Simulation summary

When ordered InSb0.5As0.5 (P-4m2, #115) is calculated with r2SCAN+rVV10, the formation energy is -0.26 eV/atom.
When RhSc2Y (Pnma, #62) is calculated with r²SCAN, the formation energy is -0.53 eV/atom.
When Pt2UCaGe2 (Imm2, #44) is calculated with r²SCAN, the formation energy is -0.94 eV/atom.
We ran r2SCAN+rVV10 on CdMg2Te3 (I-4m2, #119) and found that its formation energy is -0.86 eV/atom.
When MoTiAs2 (P2_1/m, #11) is calculated with r²SCAN, the formation energy is -0.65 eV/atom.
We ran r²SCAN on Fe2K4O5 (P2_1/c, #14) and found that its formation energy is -1.71 eV/atom.
We ran r2SCAN+rVV10 on Bi4Y5Te (I4/m, #87) and found that its formation energy is -1.25 eV/atom.
When InCsO2 (P6_3/mmc, #194) is calculated with r²SCAN, the formation energy is -1.64 eV/atom.
We ran r2SCAN+U on GaMnSbO5 (Pbam, #55) and found that its formation energy is -1.77 eV/atom.
We ran HSE06 on CaBi2O6 (P-31m) and found that its formation energy is -1.29 eV/atom.
When Li2MgZrO4 (I-4m2) is calculated with r²SCAN, the formation energy is -2.95 eV/atom.
When Ir2Fe (Immm, #71) is calculated with r²SCAN, the formation energy is -0.05 eV/atom.
We ran r²SCAN on SrLiGe2 (Pnma, #62) and found that its formation energy is -0.61 eV/atom.
When AlSiP3 (Pnma, #62) is calculated with r²SCAN, the formation energy is -0.38 eV/atom.
We ran r²SCAN on Sn2CuSr (Cmcm, #63) and found that its formation energy is -0.47 eV/atom.
When MoTa2 (I4/mmm, #139) is calculated with revTPSS, the formation energy is -0.15 eV/atom.